Q: What does DFT-r2SCAN give for N replacing O (next to 1 Hf and 1 Ti) in HfGeTi2O8 (space group #143) (4.17% N) (remark: doubtful)?
A: The largest on-site spin moment is 0.592 μB.

Task: estimate the GFN1-xTB (tight binding) result for As substituting for Ge in GeSi3 (space group R3m) (1 in 7).
Answer: calculated widest DOS gap near the Fermi level EF 0.382 eV and calculated HOMO-LUMO gap 0.000 eV

Task: estimate the DFT-PBE result for the neutral Ge vacancy (site 1 of 2) in Fe3Cr3Ge2 (space group #187) (24-atom cell).
Answer: near-Fermi-level density of states (DOS, window half-width ≈ 0.4 eV) 1.078 states/eV per atom, spin polarisation in the vicinity of the Fermi level 3.44 %, net μ_spin per cell 17.76 μB and largest on-site spin moment 2.004 μB

Q: What does PET-OMat-S (machine-learned potential) give for Zr3Hf3C2N4 (space group #6)?
A: The shear modulus (VRH average) is 149.6 GPa, the modulus of elasticity (Hill average) is 370.4 GPa, the max. Γ phonon freq. (computed cell) is 605.2 cm-1, the mixing enthalpy with respect to P21/m Hf3CN2 and P21/m Zr3CN2 is 2.585 meV atom⁻¹, the Poisson's ratio (Hill) is 0.238 and the polycrystalline longitudinal elastic wave velocity vl is 6.571 km/s.

Q: What does DFT-PBEsol give for the (11-20) surface of TiRh (space group P-6m2) (10.0 Å film)?
A: The work function φ is 4.00 eV.

Task: estimate the DFT-PBEsol result for a thin film exposing the (010) face of TiZrSi2 (about 14 Å thick (on the ordered crystal's own axes)).
Answer: calculated electronic band gap 0.00 eV

Task: estimate the HSE06@PBE result for a (10-10)-oriented wurtzite AlN surface (space group #186) (5.4 Å film).
Answer: EA 2.73 eV
As measured, AlN (wurtzite, P63mc) has an electron affinity of 1.9 eV (298 K).

Task: estimate the DFT-r2SCAN result for the neutral Cs vacancy in WNbCsO6 (space group #74) (36-atom cell, from the pure elements) (remark: doubtful: it includes the strain energy of another functional's geometry).
Answer: E_f 5.92 eV

Task: estimate the vdW-DF result for a 2D slab of YBr (space group #164) (1 layer).
Answer: work function φ 4.45 eV

Task: estimate the PBE+D3(BJ) result for a 2D slab of MoSeTe (space group #31) (1 layer).
Answer: energy of cleavage 0.60 J m-2

Q: What does DFT (LDA) give for a (010)-oriented NiSi surface (space group #59) (14.7 Å film) (remark: doubtful: it includes the strain energy of another functional's geometry)?
A: The surface energy is 1.99 J m-2.

Task: estimate the HSE06@PBE result for a (100)-oriented AuKCl4 surface (space group #140) (10.6 Å film).
Answer: calculated electronic band gap 2.92 eV